Calculated properties

* an extra He atom in amorphous Ti35Si22N43, in one cell, at the highest saddle of the easiest endless path, with nearby atoms Ti 1.93, Ti 2.21, N 2.25 Å away, without zero-point energy: DFT-r2SCAN (remark: not checked against measurements; for H in metallic glasses such barriers are mostly above the measured ones; a learned potential made the glass) activation energy of permeation (per atom, from He gas) 2.68 eV
* additional O atom in a-W50Si20N30, averaged over structural models, ZPE neglected: PBEsol on rescaled r2SCAN geometries (remark: not checked against measurements; an unconverged hop may be higher; for H in metallic glasses such barriers are mostly above the measured ones; a learned potential made the glass) activation energy of permeation (per atom, from triplet O2 gas) -0.63 eV, activation energy of diffusion 2.56 eV